Computed values

r2SCAN on r2SCAN+rVV10 geometries run on α-cristobalite SiO2(101) with 4.9 single silanols per nm², Zr atom (in C4H13N2OZr; bonded to 2 N and O, and to 2 O of the surface) of the adsorbed product of the step O-Zr(NMe2)3* + H2O → O-Zr(NMe2)2(OH)* + HNMe2 (earlier: Zr(NMe2)4 binds at O-H and loses NMe2 as HNMe2), coverage 0.61 per nm² (remark: the product may have lower forms) finished: Bader atomic charge q(Zr) in the electronic ground state = 2.51 e, atoms-in-molecules (AIM) charge on Zr with the core vacancy present and its charge counted = 2.48 e, ΔN_Bader of the adsorbate (core-hole state minus ground state, overestimates charge transfer) = 0.28
scalar-relativistic LDA run on neutral Mn atom interacting with a neutral Ba atom in vacuum, lowest electronic state found, relative to the separated-atom limit (remark: not checked against measurements) finished: pair interaction energy at an interatomic distance of 1.3 Å = 36.08 eV, pair interaction energy at an interatomic distance of 1.4 Å = 22.08 eV, pair interaction energy at an interatomic distance of 1.5 Å = 13.15 eV, pair interaction energy at an interatomic distance of 1.6 Å = 7.505 eV, pair interaction energy at an interatomic distance of 1.8 Å = 1.782 eV, pair interaction energy at an interatomic distance of 2 Å = -0.383 eV